compound & space group & case & theory & remark & result \\
\hline
near-interface V_Ga at Al$_2$SiO$_5$/GaN(0001) & - & Ga-polar (0001) GaN/Al$_2$SiO$_5$ interface 1, 6.1 Å deep in GaN, 4 N neighbours, E$_F$ = E$_{VBM}$(GaN), referenced to α-Ga & HISS & one site in one model; a broken-symmetry spin state; a hybrid's energy for a metal is a doubtful reference; not checked against measurements & formation energy of the defect with charge q = +1 6.73 eV \\
monoclinic ZrO2 & P21/c & Ge on Zr's site next to Si on Zr's site, charge 0, atom: O with 1 Si at 1.67 Å and 2 Zr at 2.34 to 2.38 Å, 1.7 Å from the defect & PBEsol ΔSCF on r²SCAN geometries & such values missed their lab check & ΔE$_B$(O 1s) relative to the same site in the perfect lattice 0.20 eV; O 1s XPS chemical shift vs. the mean of all oxygen sites in the defect-free crystal 0.43 eV \\
a-InZnO (In:Zn = 2:1) & - & In atom (bonded to 6 O; 2.87 Å from the defect) at interstitial H (charge -1; as a hydroxyl; nearest metals Zn at 2.3 Å, In at 2.5 Å, In at 2.7 Å, In at 2.8 Å and In at 2.9 Å) & LAK on r²SCAN geometries & such values missed their lab check, which had only other elements; a learned potential made the glass; it may ionize in a larger cell; metals trap two of the electrons, and in HSE06 such forms are almost never as stable as charge +1 & ¹¹⁵In quadrupolar coupling constant C_Q -153 MHz \\
one adsorbed In atom on an Nb(110) substrate & - & - & RPBE & the same calculation in r2SCAN+rVV10 missed its lab check on metal adatoms & adsorption energy relative to the free atom (negative = bound) -2.313 eV \\
Si$_{0.5}$Ge$_{0.5}$(100) slab with one Si-bound OH and one Ge-bound H per dimer, alternating between the two sides of the row & - & reacted Zr(NMe2)4 (turned into C8H25N4Zr (with H from the slab, on O)), adsorption density 0.82 nm⁻² & r²SCAN on r²SCAN+rVV10 geometries & one random arrangement of the alloy; other products may be lower & adsorption-induced vacuum level shift ΔE$_{vac}$ (relative to the surface without adsorbate) -0.47 eV \\
bixbyite yttrium(III) oxide & - & Bi incorporated on the Y sublattice, charge -1, spin 1/2, on the Y site with 6 O at a mean 2.28 Å, about C3 symmetry, nucleus: Y with 6 O at 2.19 to 2.38 Å, 3.56 Å from the atom with the most spin, mean of 3 alike & HSE06 & this charge is never the stable one; the isotropic part lacks core polarization & yttrium-89 principal hyperfine coupling closest to zero -0.20 MHz; intermediate-magnitude principal component of A(⁸⁹Y) 0.68 MHz; largest-magnitude principal value of the ⁸⁹Y hyperfine tensor 0.88 MHz \\
Al$_3$Hf & I4/mmm & Hf self-interstitial, D0_22 structure & r²SCAN + transition-state theory with r²SCAN vibrations & this method missed its lab check on diffusion in compounds; its lowest form is Hf on Al's site plus Al interstitial; a lower path may exist & log10 of the defect diffusion coefficient along the c axis in cm²/s at 300 °C -25.8 \\
a-GaZnO (Ga:Zn = 1:1) & - & O atom (bonded to 2 Ga and 2 Zn; 2.73 Å from the defect) at an O vacancy (charge +2; the missing O was bonded to 4 Zn; nearest metals Zn at 1.8 Å, Zn at 2.1 Å, Zn at 2.4 Å, Zn at 2.5 Å and Ga at 3.0 Å) & HSE06 on r²SCAN geometries & such values missed their lab check; a learned potential made the glass & oxygen-17 quadrupolar coupling C_Q 3.22 MHz \\